optB88-vdW//rev-vdW-DF2 run on the reaction Al(Me-amd)Cl* → Al(Me-amd)* + Cl* on Al-terminated RuAl(100), Me-amd: N,N'-dimethylacetamidinate (remark: the same calculation in rev-vdW-DF2 missed its lab check) finished: energy barrier for the surface reaction from the adsorbed initial state = 0.59 eV